Calculated properties

Within DFT-HSE06, Sr3SnI8 (strontium tin iodide) in R-3m, no. 166 is found to have a calculated minimum direct band gap of 2.80 eV.
Y2P4O13 in C2221 was studied in DFT-HSE06, where its calculated minimum direct band gap equals 7.61 eV.
Within DFT-HSE06, pseudowollastonite-type BaGeO3 in C2/c is found to have a calculated minimum direct band gap of 5.52 eV.
Within DFT-HSE06, CuZn4P3 (copper zinc phosphide) in Cm, no. 8 is found to have a calculated minimum direct band gap of 1.38 eV.